Simulation summary

At the r2SCAN+rVV10 on rescaled r2SCAN geometries level, Cl trapped at a vacancy of Hf in hafnium diboride (HfB2) in P6/mmm (Cl next to 4 B and 2 Hf) (remark: not checked against measurements) shows an interstitial Cl–vacancy binding energy without zero-point correction (positive = attractive) of 7.73 eV and a Cl–vacancy binding energy (relative to interstitial Cl, positive for attraction, with r2SCAN ZPE correction) of 7.78 eV.

According to r2SCAN, Ge-substituted InSb (F-43m, 3.12% Ge occupancy on the In site, 4.5×10²⁰ cm⁻³) (periodic array of neutral dopants, at the undoped r2SCAN+rVV10 lattice, no spin-orbit coupling) (remark: not checked against measurements; the doped cell's gap is inverted) has a VBM shift upon doping, with host-core alignment of -0.032 eV, an unfolded spectral weight of the valence band maximum of 99 %, a Ge character at the top of the valence band of 0.3 %, a conduction-band shift ΔEc relative to the undoped crystal, aligned at the host cores of -0.228 eV, a band-unfolding weight of the CBM state of 78 % and a Ge share of the CB edge of 5.3 %.

According to RPBE ΔSCF on r2SCAN+rVV10 geometries, an O atom (bonded to H and O, and to W of the surface) of intact adsorbed H2O2 on bare W(110) (coverage 0.88 per nm²) (remark: its lab check passed, but had no case like this; at best metastable, as a reacted form is lower) has an O 1s core-level binding energy relative to EF (calibrated against one experimental peak) of 533.02 eV.

At the rev-vdW-DF2 level, an ordered monolayer of the alcohol C8H18O (R-OH → RO* + ½ H2, R = octyl) on clean Al(111) (remark: not checked against measurements; a thicker slab binds a little more weakly; a small difference, which magnifies errors) shows a ΔE per added molecule (3.63 → 4.15 molecules/nm², ΔE < 0 favorable) of -1.4 eV and a ΔE per added molecule (4.15 → 4.84 molecules/nm², ΔE < 0 favorable) of -1.2 eV.

According to PBEsol, the band of the Mo-F stretch of F bonded to Mo and Ru (the higher in wavenumber of 2 such; one mode per cell) at the reacting site after the step MoF6 → MoF5* + F* on clean Ru(0001) (1.0 nm² cell) (remark: such values missed their lab check in r2SCAN+rVV10; the product may have lower forms) has a harmonic vibrational frequency of 501 cm-1.

According to DD-PBE0 on HSE06 geometries, a molybdenum-on-germanium substitution in rutile germanium oxide in P42/mnm (charge +1, spin 1/2, about D2h symmetry, nucleus: O with 2 Ge at 1.91 to 1.92 Å and 1 Mo at 1.92 Å, 1.92 Å from the atom with the most spin, mean of 2 alike) has a ¹⁷O Fermi contact term of 2.65 MHz, a uniaxial hyperfine constant b of the oxygen-17 nucleus (A∥ = a + 2b) of 1.28 MHz, a quadrupolar coupling constant χ of oxygen-17 of 4.72 MHz and a spin-up minus spin-down electron count in the atom's Voronoi cell of -0.005 electrons.

At the r2SCAN+rVV10 level, the reaction O-InMe2* + H2O2 → O-InMe(OMe)* + H2O (oxidant's insertion; following O-H* + InMe3 → O-InMe2* + CH4; the grafted In is bonded to one O and one OH of the surface) on α-cristobalite SiO2(101) with 4.9 single silanols per nm² (1.63 nm² cell) (remark: other bonds change too) shows a ΔZPE‡ relative to the adsorbed pre-reaction complex of -0.10 eV, a zero-point energy correction to the transition-state energy relative to the separated reactants of -0.01 eV and a zero-point vibrational energy (ZPVE) correction to the energy of reaction, from separated reactants to separated products of 0.00 eV.

According to rev-vdW-DF2, CH2 adsorbed on Al-terminated Al3Ti(110) precovered with 8.6 CH3 per nm² (1.4 nm² cell) (remark: the surface itself rearranges; the layer rearranges into a lower form than its reference; an adsorbed state may be short-lived; the layer has a lower arrangement that the search missed; the layer is metastable) has a q_Bader(ads) of -1.38 e, an adsorption-induced work function shift Δφ of -0.16 eV and a largest harmonic frequency of the adsorbed species of 2985 cm-1.

At the r2SCAN level, the hydrogen interstitial complexed with a phosphorus-on-silicon substitution in zircon-type ZrSiO4 (charge 0, Cs symmetry, local vibrational mode: the 4th highest of 5, in a phonon gap) (remark: its lab check passed, but had no case like this) shows a H→D isotope shift of the defect's harmonic vibrational frequency of -46.5 cm-1 and a ν(H)/ν(D) (harmonic, H → D at the defect) of 1.060.

At the r2SCAN level, Sc at the Mo(110)/TiN(111) coincidence interface with N-terminated TiN (substituting on the most open Mo site, one solute atom per 0.98 nm², matched at 14:13 surface cells, rotated by 0.8°, TiN strained by 0.2% and -2.7%) (remark: not checked against measurements; an idealized interface, with no sites tried inside the TiN) shows an E_seg relative to a substitutional site in bulk Mo (negative if bound) of -0.08 eV.

At the HSE06 on r2SCAN geometries level, an O atom (bonded to 3 Ga; 3.82 Å from the defect) at interstitial H (charge -1; as a hydroxyl; nearest metals Ga at 2.4 Å, Zn at 2.5 Å, Zn at 2.5 Å, Ga at 2.6 Å and Ga at 2.7 Å) in amorphous ternary oxide containing gallium and zinc in a mole ratio of 5 to 1 (remark: such values missed their lab check; a learned potential made the glass; metals trap two of the electrons; includes a lasting rearrangement of the glass) shows an oxygen-17 quadrupolar coupling C_Q of 5.51 MHz.

At the LC-ωPBE-D3(BJ)/SMD//B3LYP-D4 with no outer waters level, the aqueous equilibrium [TaO(OH)3(H2O)2] + C5H9NO2 ⇌ [Ta(C5H9NO2)(OH)5] + H2O (ligand, in any protonation state: L-prolinate) (remark: not checked against measurements, and ωB97M-V/SMD's mean absolute error on binding constants is 9.3 log units) shows a log K value for the reaction at 25 °C of 3.8.

According to r2SCAN, a manganese-on-gallium substitution complexed with a lithium-on-gallium substitution in gallium(III) nitride (GaN) (charge 0, Cs symmetry, local vibrational mode: the 3rd highest of 7, mostly of atoms other than the defect's Li, in a phonon gap) has a fraction of the mode's kinetic energy on a nearby N atom of 0.27, a fraction of the mode's kinetic energy on one N atom 2.00 Å from the defect Li atom of 0.23, a fraction of the mode's kinetic energy on an N atom 1.99 Å from the defect's Li (larger fraction of 2 such atoms) of 0.10, a kinetic energy distribution (KED) fraction for the more weakly contributing of 2 N atoms located 1.99 Å from the defect Li of 0.10 and a fraction of the mode's kinetic energy localized on the defect's Li atom of 0.04.

According to r2SCAN+rVV10, a 5-atom Au cluster on monolayer 1T-SnS2 (lowest form found, unreacted with the surface) (remark: this method missed its lab check; rests on an intact structure that is metastable against reacting with the surface) has a binding energy per atom relative to isolated adatoms (positive = bound) of 0.99 eV and an adatom detachment energy (one atom, final state an isolated adatom) of 1.63 eV.

According to HISS, a Ga vacancy with added H near the interface of Al2O3 on As-terminated In0.5Ga0.5As(001) (5.4 Å into the In0.5Ga0.5As from interface 1, the upper As-terminated (001) face of In0.5Ga0.5As against Al2O3) (remark: one site in one model; shallow levels aren't counted; includes a wider rearrangement of the stack) has a stable charge state at the VBM of In0.5Ga0.5As of 2 e and a stable defect charge state at EF = EC of In0.5Ga0.5As of -2 e.

At the HISS level, the tellurium vacancy in zinc telluride (ZnTe) (net spin 0 μB at charge +2 and 1 μB at charge +1) (remark: one charge is never the lowest (negative U); this method missed its lab check) shows a (+/2+) defect level above the top of the valence band of 1.79 eV and a (+/2+) defect level below the bottom of the conduction band of 0.84 eV.

At the ωB97M-V/C-PCM//B3LYP-D4 level, the aqueous oxidation of the Si-Sb bond of Si(OH)3-SbH2 (a cluster model of antimony-doped silicon) by peracetic acid (3 further explicit waters, etchant at 1 mol/L, one-step oxidation) (remark: this method missed its lab check) shows a Gibbs free energy of the reactant complex relative to the separated reactants at 25 °C of 19.9 kJ mol⁻¹, a Gibbs energy barrier ΔG‡ from separated reactants, new Si-O and Sb-O bonds, cleaved Si-Sb and O-O bonds and H transfer, 25 °C of 78.9 kJ mol⁻¹ and a Gibbs energy ΔG of the post-reactive complex relative to the reactants at infinite separation (25 °C) of -410.7 kJ mol⁻¹.

At the binary-encounter-Bethe (BEB) theory on G0W0 levels//ωB97X-D3(BJ) level, gaseous BCl2(NH2) (name: aminodichloroborane) (remark: this method missed its lab check) shows a maximum total ionisation cross section by electron impact of 11.1 Å².

At the PBEsol ΔSCF on r2SCAN+rVV10 geometries level, a C atom (bonded to H, 2 C and Co; one of 5 alike) of intact adsorbed CoCp(CO)2 on Ir(111) with a quarter monolayer of O adsorbed at fcc hollows in a (2×2) pattern (coverage 0.98 per nm²) (remark: not checked against measurements; at best metastable, as a reacted form is lower; a bond of the surface opens) shows a core-level C 1s binding-energy shift (relative to C bonded to H, 2 C and Co in gaseous CoCp(CO)2, after adding the adsorbate-free surface's work function) of -1.18 eV.

At the HSE06 level, Au on C's site in C in Fd-3m (charge -1, spin 1, about C3v symmetry, nucleus: C with 4 C at 1.51 to 1.55 Å, 3.99 Å from the atom with the most spin, mean of 3 alike) shows a ¹³C hyperfine tensor eigenvalue with the smallest absolute value of 9.75 MHz, an A(¹³C) principal value (second largest in magnitude) of 9.86 MHz, a largest-magnitude principal value of the ¹³C hyperfine tensor of 13.4 MHz and a core-polarization contribution to the ¹³C isotropic hyperfine coupling constant of -0.94 MHz.

According to r2SCAN+rVV10 on rescaled r2SCAN geometries, the phosphorus interstitial in titanium monocarbide (TiC) in Fm-3m (most stable site, P takes a site of C and pushes that atom out, P next to 1 C and 6 Ti, host C displaced off the lattice sites, P taken from P2 gas) (remark: not checked against measurements; the lowest interstitial has a host atom off its site, which may take a high barrier to reach; in the undisturbed crystal it would dissolve less, bind to vacancies more strongly and perhaps move faster) has a heat of solution without zero-point correction of 3.12 eV and a ΔE_sol (with r2SCAN ZPE correction) of 3.18 eV.

According to ωB97M-V/SMD//B3LYP-D4, the aqueous cleavage of the Si-O bond of SiF3-OZr(OH)3 (a cluster model of a silicate of Zr) by water (helped by H3PO4) (3 further explicit waters, etchant at 1 mol/L, associative path) (remark: this method missed its lab check; the metal has fewer neighbors than in many solids, so may react far more easily than its film; the metal may hold too few waters; forms with a further bridge, which can be much lower, were left out) has an in vacuo electronic energy contribution to the free energy of activation at 25 °C of -130.4 kJ mol⁻¹, a continuum solvation contribution to ΔG‡ at 25 °C of 175.4 kJ mol⁻¹, a ZPE part of the Gibbs barrier (25 °C) of -3.1 kJ mol⁻¹, a thermal enthalpy contribution to ΔG‡ at 25 °C of -1.2 kJ mol⁻¹ and a -TΔS term in the Gibbs free energy barrier at 25 °C of 2.0 kJ mol⁻¹.

At the harmonic transition-state theory on rev-vdW-DF2 level, the reaction MoOF4* + B* → MoOF3* + BF* on Mo(110) precovered with 23.2 B per nm² (1.12 nm² cell) (remark: this method missed its lab check on clean surfaces' barriers; the barrier may be too high, as the path starts above the reactants' lowest state; the barrier may be too low, as DFT didn't follow the whole path; DFT didn't follow the whole path; may be too fast, as any rise to the separated fragments isn't counted) shows a 200 °C forward rate constant per site at unit coverages, log10(k/s⁻¹) of 4.3, a 300 °C forward rate constant per site at unit coverages, log10(k/s⁻¹) of 5.8 and a 400 °C forward rate constant per site at unit coverages, log10(k/s⁻¹) of 6.9.

At the HSE06 on r2SCAN geometries level, MgZnO2 (Pmc21) with 12.5% of the Zn sites occupied by Mo (2.6×10²¹ cm⁻³) (ordered alloy, periodic array of neutral dopants, at the undoped r2SCAN lattice, site symmetry m, no spin-orbit coupling) (remark: not checked against measurements; the host is distorted throughout the cell; another form is close in energy, and other methods may prefer it) shows a total moment μ_tot per dopant of 2 μ_B, an on-site magnetic moment of molybdenum of 1.66 μ_B and a spin magnetic moment on the atoms coordinating Mo of 0.09 μ_B.

According to DD-RSH-CAM, a palladium-on-yttrium substitution in rhombohedral yttrium oxide fluoride (remark: less sure for a partly filled d or f shell; the host's gap may be too wide) has a (−/0) defect level above the top of the valence band of 2.58 eV, a (−/0) defect level below the bottom of the conduction band of 5.95 eV, a (2−/−) defect level above the top of the valence band of 5.06 eV, a (2−/−) defect level below the bottom of the conduction band of 3.47 eV, a (3−/2−) defect level above the top of the valence band of 6.67 eV and a (3−/2−) defect level below the bottom of the conduction band of 1.86 eV.

According to PBEsol, interstitial N at the metastable form of the coincidence interface of IrAl(110) with O-terminated α-quartz SiO2(0001) (one solute atom per 1.27 nm², matched at 10:6 surface cells, rotated by 0°, SiO2 strained by 1.4% and -0.6%) (remark: the same calculation in r2SCAN missed its lab check; an idealized interface, with no sites tried inside the SiO2; the partner has distorted; the clean interface may be only metastable; the conductor would break within itself first; the fracture surfaces are metastable; the bare oxygen-rich face may have a lower form) has a change in ideal work of separation per segregant atom, Rice-Wang thermodynamic model, segregant on the IrAl fracture surface (negative if embrittling) of -0.35 eV.

According to r2SCAN, Cu on Zn's site at the intrinsic stacking fault on (111) in zinc(II) sulfide (ZnS) in F-43m (charge -1) has a Bader charge on Cu at the site closest to the fault plane of 0.53 e, a nearest-neighbour distance of Cu at the site closest to the fault plane of 2.291 Å, a copper Bader net charge away from the fault (bulk-like site) of 0.52 e and a Cu nearest-neighbour distance far from the fault plane of 2.30 Å.

According to optB88-vdW on rev-vdW-DF2 geometries, an ordered monolayer of the thiol C7H8S (R-SH → RS* + H*, R = benzyl, H* on a surface anion) on bare m-ZrO2(-111) surface (remark: this kind of calculation missed its lab check; at one density or more, protons moved, so the layer isn't quite the equation's product) has a preferred areal density based on per-molecule energy (2.25 versus 4.51) of 2.25 molecules/nm².

At the HSE06 level, an osmium-on-hafnium substitution in monoclinic hafnium dioxide in P21/c (charge 0, spin 1, about C1 symmetry, nucleus: O with 1 Os at 2.01 Å and 2 Hf at 2.11 to 2.16 Å, 2.01 Å from the atom with the most spin) shows a ¹⁷O HFC principal value Aii (lowest in magnitude) of 2.73 MHz, a principal component of A(¹⁷O) with the second-largest magnitude of 6.00 MHz, a ¹⁷O HFC principal value Aii (greatest in magnitude) of -14.5 MHz and a core contribution to the ¹⁷O Fermi contact term of 4.71 MHz.

According to RPBE ΔSCF on r2SCAN+rVV10 geometries, a Ru atom (in C8H10O2Ru; bonded to 6 C, and to 3 Ta of the surface) of the adsorbed product of the step Ru(dmbd)(CO)3 → Ru(dmbd)(CO)2* + CO* (dmbd = 2,3-dimethylbutadiene) on bare Ta(110) (coverage 0.81 per nm²) (remark: not checked against measurements; the product may have lower forms; less sure for a transition metal in a compound) has a core-level Ru 3d5/2 binding-energy shift (relative to Ru bonded to 7 C in gaseous Ru(dmbd)(CO)3, after adding the adsorbate-free surface's work function) of -2.51 eV.

According to B3LYP-D4/C-PCM, Si–N bond cleavage by aqueous H2PO4⁻ in the silicon nitride cluster model Si(NH2)2F-NHSiH3 (3 further explicit waters, etchant at 1 mol/L, associative path) (remark: this method missed its lab check; probably overstates the barrier, as another protonated group would leave first; rough, as its top isn't a saddle; B3LYP-D4 and ωB97M-V disagree, so the saddle may be misplaced; ωB97M-V's Si-N barriers are far below those from measured etch rates) has a free-energy increase ΔG at 25 °C between the two states identified by ωB97M-V as setting the barrier of 34.8 kJ mol⁻¹.

At the PBEsol ΔSCF on r2SCAN+rVV10 geometries level, a surface Pd atom (bonded to 9 Pd, and to F of the adsorbate; level with the adsorbate-free surface's top heavy atom; one of 3 alike) beside the adsorbed product of the step WF6 → WF5* + F* on clean Pd(111) (coverage 0.95 per nm²) (remark: its lab check passed, but had no case like this; the product may have lower forms) shows a Pd 3d5/2 core-level binding energy relative to EF (calibrated against one experimental peak) of 334.80 eV and a binding energy offset of the palladium 3d5/2 photoemission peak from the substrate's own peak of -0.29 eV.